DFT results

When amorphous In-Sn-O (In:Sn = 5:1) is calculated with r2SCAN meta-GGA (remark: a learned potential made the glass; not checked against measurements), the share of linked metal-oxygen polyhedra that share a corner is 68 %, the share of linked metal-oxygen polyhedra that share an edge is 30 % and the share of linked metal-oxygen polyhedra that share a face is 1 %.
We ran r2SCAN meta-GGA on amorphous In-Ga-O (In:Ga = 3:1) (remark: a learned potential made the glass) and found that its share of linked metal-oxygen polyhedra that share a corner is 71 %, its share of linked metal-oxygen polyhedra that share an edge is 28 % and its share of linked metal-oxygen polyhedra that share a face is 1 %.